Simulation summary

crystal & symmetry & case & functional & remark & mean clamped-ion dielectric constant & n_avg (long-wavelength limit, mean over directions) \\
\hline
Li2GeSe2Te & #44 & -1.5% biaxial strain in the (001) plane & PBEsol & doubtful & 6.755 & 2.599 \\